Formula, Space group, System, Functional, Remark, Change in rigid work of separation per O atom relative to the pure crystal [eV], "Ideal cleavage strength (rigid separation, estimated at the opening where the r2SCAN stress peaks) [GPa]", "Relative change in peak traction compared with the pure crystal, estimated at the r2SCAN peak opening [%]"
TiN, #225, "cleavage along a (100) plane decorated with O interstitials, 2.79 O/nm² (1 per 4 in-plane primitive cells), charge-neutral cell, cleaved between planes 2.12 Å apart, Ti and N in the outermost layer of both faces", PBEsol on rescaled r²SCAN geometries, not checked against measurements, -2.37, 19.0, -43.3